ordered SrAl0.5In1.5 (Cm, #8) | r2SCAN | crystallographic density Dx 5.289 g/cm3 | nearest-neighbor distance averaged over all atoms 3.042 Å | lattice parameter a 11.67 Å | unit-cell edge length b 5.012 Å | c lattice constant 8.125 Å | lattice parameter β (conventional cell) 133.8 degrees